Calculated properties

BiCd2SbO6 (space group R3) by G0W0+BSE → binding energy of the lowest direct exciton 0.508 eV, energy of the lowest bright exciton 3.053 eV, refractive index at 589 nm with excitons 2.482
MoSeTe (space group P63mc), sheet, 2 ML by G0W0+BSE → binding energy of the lowest direct exciton 0.267 eV
Ga2SeS (space group Pm), sheet, 1 layer by HSE06+BSE → binding energy of the lowest direct exciton 0.650 eV
AlB3N2P2 (space group Cm), sheet, 1 layer by G0W0+BSE → binding energy of the lowest direct exciton 1.060 eV, energy of the lowest bright exciton 2.912 eV